Computed values

formula & system & functional & remark & result \\
\hline
La-doped HfO$_2$/SiO$_2$/Si(001) & Si dangling bond (backed by two Si and one O) with added F (charge 0; 0.2 Å into the amorphous SiO2 from the Si/SiO2 interface at the channel's lower face; nearest its centre are F at 0.8 Å, Si at 0.8 Å and O at 2.0 Å) in a stack & PBEsol on HSE06 geometries & atoms' shifts narrowly missed their lab check; one small model of the interface & mean initial-state Si 2p core-level shift (CLS) in binding energy due to the defect for 2 atoms at 4.4 Å from its centre 0.00 eV; defect-induced initial-state Si 2p core-level shift for one atom 4.7 Å from the defect center 0.02 eV \\
Si4O5N2 on Si(001) & O vacancy (charge +1; spin moment 1 μB; 4.7 Å into the amorphous Si4O5N2 from the interface; nearest its centre are H at 0.8 Å, Si at 1.9 Å and N at 2.5 Å) in a stack & PBEsol on HSE06 geometries & atoms' shifts narrowly missed their lab check; one small model of the interface; atoms move off their sites; a bond of the stack has broken & defect-induced Si 2p BE shift without final-state effects (one atom 3.7 Å from the defect center, higher signed value of the 2 site types there) 0.58 eV; initial-state ΔBE(Si 2p) due to the defect (single atom, lower ΔBE of 2 site types 3.8 Å from defect center) 0.45 eV; defect-induced Si 2p BE shift without final-state effects (one atom 3.8 Å from the defect center, higher signed value of the 2 site types there) 0.70 eV; defect-induced initial-state N 1s core-level shift for one atom 3.9 Å from the defect center 0.47 eV \\
SiO$_2$/relaxed Si$_{0.25}$Ge$_{0.75}$(001) & Ge dangling bond (backed by two Si and one Ge) with added F (charge 0; 0.6 Å into the Si0.25Ge0.75 from the interface; nearest its centre are F at 0.9 Å, Ge at 0.9 Å and Si at 2.7 Å) in a stack & PBEsol on HSE06 geometries & atoms' shifts narrowly missed their lab check; one small model of the interface; the alloy is an ordered stand-in & defect-induced initial-state Si 2p core-level shift for one atom 3.3 Å from the defect center -0.01 eV; defect-induced initial-state Si 2p core-level shift for one atom 3.7 Å from the defect center 0.02 eV; defect-induced initial-state O 1s core-level shift for one atom 3.8 Å from the defect center -0.03 eV; defect-induced initial-state Si 2p core-level shift for one atom 3.9 Å from the defect center -0.14 eV; defect-induced initial-state O 1s core-level shift for one atom 3.9 Å from the defect center -0.08 eV; defect-induced initial-state Ge 2p core-level shift for one atom 4.1 Å from the defect center 0.04 eV \\
pseudomorphic Si0.5Ge0.5 on Si(001) & Ge vacancy (charge -1; spin moment 1 μB; 4.9 Å into the Si0.5Ge0.5 from the interface; nearest its centre are Si at 2.0 Å, Ge at 2.0 Å and Ge at 2.0 Å) in a stack & PBEsol on HSE06 geometries & atoms' shifts narrowly missed their lab check; one small model of the interface & defect-induced initial-state Si 2p core-level shift for one atom 2.0 Å from the defect center 0.30 eV; initial-state ΔBE(Ge 2p) due to the defect (single atom, lower ΔBE of 2 site types 2.0 Å from defect center) -0.52 eV; defect-induced Ge 2p BE shift without final-state effects (one atom 2.0 Å from the defect center, higher signed value of the 2 site types there) -0.10 eV; defect-induced initial-state Si 2p core-level shift for one atom 2.1 Å from the defect center -0.31 eV; mean initial-state Ge 2p core-level shift (CLS) in binding energy due to the defect for 2 atoms at 3.5 Å from its centre -0.05 eV; mean initial-state Si 2p core-level shift (CLS) in binding energy due to the defect for 2 atoms at 3.7 Å from its centre -0.11 eV \\
ZrO2/SiO2 on Si(001) & interstitial H (charge 0; spin moment 1 μB; 1.3 Å into the amorphous SiO2 from the Si/SiO2 interface at the channel's upper face; nearest its centre are H at 0.0 Å, Si at 1.5 Å and O at 2.5 Å) in a stack & PBEsol on HSE06 geometries & atoms' shifts narrowly missed their lab check; one small model of the interface & mean initial-state Si 2p core-level shift (CLS) in binding energy due to the defect for 2 atoms at 3.6 Å from its centre 0.04 eV \\
Al$_2$O$_3$/SiO$_2$/Si(001) & Si dangling bond (backed by three Si) (charge 0; spin moment 1 μB; 0.5 Å into the Si from the Si/SiO2 interface at the channel's upper face; nearest its centre are Si at 0.0 Å, Si at 2.4 Å and Si at 2.4 Å) in a stack & PBEsol on HSE06 geometries & atoms' shifts narrowly missed their lab check; one small model of the interface & defect-induced initial-state Si 2p core-level shift for one atom 3.8 Å from the defect center 0.00 eV; defect-induced initial-state Si 2p core-level shift for one atom 4.0 Å from the defect center 0.00 eV; defect-induced initial-state O 1s core-level shift for one atom 4.0 Å from the defect center -0.02 eV; defect-induced initial-state Si 2p core-level shift for one atom 4.1 Å from the defect center 0.00 eV; defect-induced initial-state O 1s core-level shift for one atom 4.1 Å from the defect center 0.00 eV; mean initial-state Si 2p core-level shift (CLS) in binding energy due to the defect for 3 atoms at 4.2 Å from its centre 0.00 eV \\
Si$_3$N$_4$ capped with SiO$_2$ & O vacancy (charge +2; 0.2 Å into the amorphous SiO2 from the interface; nearest its centre are Si at 1.6 Å, O at 1.8 Å and O at 1.8 Å) in a stack & PBEsol on HSE06 geometries & atoms' shifts narrowly missed their lab check; one small model of the interface; the defect has rebonded away from its first site & defect-induced initial-state Si 2p core-level shift for one atom 1.6 Å from the defect center 1.77 eV; initial-state ΔBE(O 1s) due to the defect (single atom, lower ΔBE of 2 site types 1.8 Å from defect center) 1.20 eV; defect-induced O 1s BE shift without final-state effects (one atom 1.8 Å from the defect center, higher signed value of the 2 site types there) 1.68 eV; defect-induced initial-state O 1s core-level shift for one atom 2.2 Å from the defect center 1.76 eV; defect-induced initial-state Si 2p core-level shift for one atom 2.5 Å from the defect center 1.98 eV; defect-induced initial-state N 1s core-level shift for one atom 2.7 Å from the defect center 1.27 eV \\
SiO$_2$/Si(001) (model 3) & Si vacancy (charge +1; spin moment 1 μB; 3.4 Å into the Si from the interface; nearest its centre are Si at 0.3 Å, Si at 2.2 Å and Si at 2.4 Å) in a stack & PBEsol on HSE06 geometries & atoms' shifts narrowly missed their lab check; one small model of the interface; atoms move off their sites; the defect has rebonded away from its first site & defect-induced initial-state Si 2p core-level shift for one atom 0.3 Å from the defect center 0.63 eV; defect-induced initial-state Si 2p core-level shift for one atom 2.2 Å from the defect center 0.53 eV; mean initial-state Si 2p core-level shift (CLS) in binding energy due to the defect for 2 atoms at 2.4 Å from its centre 0.21 eV; defect-induced initial-state Si 2p core-level shift for one atom 2.8 Å from the defect center 0.86 eV; initial-state ΔBE(Si 2p) due to the defect (single atom, lower ΔBE of 2 site types 3.7 Å from defect center) 0.32 eV; defect-induced Si 2p BE shift without final-state effects (one atom 3.7 Å from the defect center, higher signed value of the 2 site types there) 0.54 eV \\